Simulation summary

Task: estimate the DFT (r2SCAN) result for chlorine substituted for silicon at the (011) twin boundary in MnP-structured NiSi (substitutional at a Si site 2.0 Å from the GB plane, one solute per 0.66 nm²) (remark: not checked against measurements).
Answer: segregation energy relative to a substitutional site in bulk NiSi (negative = favorable segregation) -0.37 eV